When dissolved Os in ZrC in Fm-3m (rich limits set by the pure elements or spontaneous vacancies, ignoring other compounds) is calculated with PBEsol on r²SCAN geometries (remark: not checked against measurements), the Zr-rich equilibrium activation enthalpy of interstitial diffusion, with its most stable site as the zero of energy is 5.99 eV and the C-rich equilibrium activation enthalpy of interstitial diffusion, with its most stable site as the zero of energy is 6.96 eV.

When dissolved Pd in TaC in Fm-3m (rich limits set by the pure elements or spontaneous vacancies, ignoring other compounds) is calculated with PBEsol on r²SCAN geometries (remark: not checked against measurements), the Ta-rich equilibrium activation enthalpy of interstitial diffusion, with its most stable site as the zero of energy is 7.43 eV and the C-rich equilibrium activation enthalpy of interstitial diffusion, with its most stable site as the zero of energy is 7.48 eV.

We ran RPBE on r²SCAN geometries on dissolved Ir in TiSi2 in Fddd (rich limits set by the pure elements or spontaneous vacancies, ignoring other compounds) (remark: not checked against measurements) and found that its Ti-rich equilibrium activation enthalpy of interstitial diffusion, with its most stable site as the zero of energy is 2.68 eV and its Si-rich equilibrium activation enthalpy of interstitial diffusion, with its most stable site as the zero of energy is 3.62 eV.

We ran PBEsol on r²SCAN geometries on dissolved Be in IrSi in Pnma (rich limits set by the pure elements or spontaneous vacancies, ignoring other compounds) (remark: not checked against measurements) and found that its Ir-rich equilibrium activation enthalpy of interstitial diffusion, with its most stable site as the zero of energy is 1.87 eV and its Si-rich equilibrium activation enthalpy of interstitial diffusion, with its most stable site as the zero of energy is 1.99 eV.

We ran optB86b-vdW on r²SCAN geometries on dissolved Au in Mo2C in Pbcn (rich limits set by the pure elements or spontaneous vacancies, ignoring other compounds) (remark: not checked against measurements) and found that its Mo-rich equilibrium activation enthalpy of interstitial diffusion, with its most stable site as the zero of energy is 4.46 eV and its C-rich equilibrium activation enthalpy of interstitial diffusion, with its most stable site as the zero of energy is 4.74 eV.

When dissolved Li in Mo3Si in Pm-3n (rich limits set by the pure elements or spontaneous vacancies, ignoring other compounds) is calculated with PBEsol on r²SCAN geometries (remark: not checked against measurements), the Mo-rich equilibrium activation enthalpy of interstitial diffusion, with its most stable site as the zero of energy is 4.88 eV and the Si-rich equilibrium activation enthalpy of interstitial diffusion, with its most stable site as the zero of energy is 4.88 eV.

We ran DFT (r2SCAN) on dissolved Sb in Ta2C in P-3m1 (rich limits set by the pure elements or spontaneous vacancies, ignoring other compounds) (remark: not checked against measurements) and found that its Ta-rich equilibrium activation enthalpy of interstitial diffusion, with its most stable site as the zero of energy is 7.84 eV and its C-rich equilibrium activation enthalpy of interstitial diffusion, with its most stable site as the zero of energy is 8.94 eV.

When dissolved V in TaN in P-62m (rich limits set by the pure elements or spontaneous vacancies, ignoring other compounds) is calculated with PBEsol on r²SCAN geometries (remark: not checked against measurements; may not be converged with the cell's size; this route is in doubt), the Ta-rich equilibrium activation enthalpy of interstitial diffusion, with its most stable site as the zero of energy is 8.48 eV and the N-rich equilibrium activation enthalpy of interstitial diffusion, with its most stable site as the zero of energy is 11.16 eV.